Calculated properties

- zinc-blende InP (F-43m), Ga on P's site, charge +3, spin 1/2, about Cs symmetry, nucleus: Ga with 1 P at 2.67 Å and 3 In at 2.78 to 3.02 Å, part of the defect and with the most spin: r2SCAN on HSE06 geometries (remark: this charge is never the stable one; the isotropic part lacks core polarization; in a test radical the isotropic part was over 25% off the all-electron value) Fermi contact term for ⁶⁹Ga -261 MHz, ⁶⁹Ga anisotropic hyperfine parameter b (A∥ = a + 2b) 85.7 MHz
- clean Mo(211) surface, recoil ejection of Mo from the surface, Mo launched straight out along the surface normal, E_recoil = 9.333 eV, 12×Mo-Mo bonds, 1.05 Å under the highest atom, A = 0.97 nm², T = 0 K, one run: r2SCAN molecular dynamics kinetic energy of Mo along the surface normal at t = 13.67 fs 8.08 eV, kinetic energy of Mo along the surface normal at t = 25.2 fs 6.91 eV, kinetic energy of Mo along the surface normal at t = 40.13 fs 6.07 eV, kinetic energy of Mo along the surface normal at t = 53.23 fs 5.49 eV, kinetic energy of Mo along the surface normal at t = 70.12 fs 4.48 eV, kinetic energy of Mo along the surface normal at t = 89.11 fs 3.41 eV